Calculated properties

Calculations on LuBiO4 (space group I41/a) with r²SCAN yield an electrons per atom (filled shells, Bi 6p) of 1.1, a band centre from the valence band top (filled shells, Bi 6p) of -3.79 eV, an electrons per atom (filled shells, O 2p) of 4.9 and a band centre from the valence band top (filled shells, O 2p) of -1.96 eV.
With r2SCAN+rVV10, we obtain for LiAgHgI4 (space group I-4) an electrons per atom (filled shells, Ag 4d) of 9.9, a band centre from the valence band top (filled shells, Ag 4d) of -2.61 eV, an electrons per atom (filled shells, Hg 5d) of 10, a band centre from the valence band top (filled shells, Hg 5d) of -6.31 eV, an electrons per atom (filled shells, I 5p) of 5.5 and a band centre from the valence band top (filled shells, I 5p) of -1.79 eV.
Calculations on C14H8S4 (space group P2/c) with r2SCAN+rVV10 yield an electrons per atom (filled shells, C 2p) of 3.1, an electrons per atom (filled shells, H 1s) of 0.7, a band centre from the valence band top (filled shells, H 1s) of -6.69 eV, an electrons per atom (filled shells, S 3p) of 4.0 and a band centre from the valence band top (filled shells, S 3p) of -4.15 eV.
Calculations on C30H34Co2N4O8 (space group P-1) with r2SCAN+rVV10 yield an electrons per atom (filled shells, N 2p) of 3.4, a band centre from the valence band top (filled shells, N 2p) of -5.41 eV, an electrons per atom (filled shells, H 1s) of 0.7, a band centre from the valence band top (filled shells, H 1s) of -6.06 eV, an electrons per atom (filled shells, Co 3d) of 7.2 and a band centre from the valence band top (filled shells, Co 3d) of -2.06 eV.
With r²SCAN, we obtain for Ti₂InB₂ (space group Cmmm, #65) an electrons per atom (filled shells, B 2p) of 2.6 and a band centre from the Fermi level (filled shells, B 2p) of -4.59 eV.
Calculations on Ba₃Ru₂TaO₉ (space group P6₃/mmc, #194) with r²SCAN yield an electrons per atom (filled shells, O 2p) of 5.0 and a band centre from the Fermi level (filled shells, O 2p) of -4.20 eV.
With r2SCAN+U, we obtain for In₂GaNpCl₆ (space group R3, #146) an electrons per atom (filled shells, In 5s) of 1.9, a band centre from the valence band top (filled shells, In 5s) of -2.56 eV, an electrons per atom (filled shells, In 5p) of 0.7, an electrons per atom (filled shells, Ga 4s) of 1.9, a band centre from the valence band top (filled shells, Ga 4s) of -3.36 eV and an electrons per atom (filled shells, Ga 4p) of 0.8.
With r²SCAN, we obtain for SrMgZn₂ (space group Pnma, #62) an electrons per atom (filled shells, Zn 3d) of 10 and a band centre from the Fermi level (filled shells, Zn 3d) of -7.40 eV.
With r²SCAN, we obtain for PrPd₂As₂ (space group I4/mmm, #139) an electrons per atom (filled shells, Pr 5d) of 2.1, a band centre from the Fermi level (filled shells, Pr 5d) of -2.84 eV, an electrons per atom (filled shells, Pd 4d) of 9.3, a band centre from the Fermi level (filled shells, Pd 4d) of -3.45 eV, an electrons per atom (filled shells, As 4s) of 1.6 and a band centre from the Fermi level (filled shells, As 4s) of -11.99 eV.
Calculations on Ag2Au3Zn2 (space group Immm) with r²SCAN yield an electrons per atom (filled shells, Ag 4d) of 9.9, a band centre from the Fermi level (filled shells, Ag 4d) of -4.93 eV, an electrons per atom (filled shells, Au 5d) of 9.8, a band centre from the Fermi level (filled shells, Au 5d) of -4.73 eV, an electrons per atom (filled shells, Zn 3d) of 10 and a band centre from the Fermi level (filled shells, Zn 3d) of -7.80 eV.
With r²SCAN, we obtain for Sr3Ca2Au2 (space group C2/m) an electrons per atom (filled shells, Au 5d) of 9.9 and a band centre from the Fermi level (filled shells, Au 5d) of -4.77 eV.
With r²SCAN, we obtain for Ce₂Ni₃ZnSi₄ (space group P4̄m2, #115) an electrons per atom (filled shells, Zn 3d) of 9.9, a band centre from the Fermi level (filled shells, Zn 3d) of -7.80 eV, an electrons per atom (filled shells, Si 3p) of 3.0 and a band centre from the Fermi level (filled shells, Si 3p) of -3.34 eV.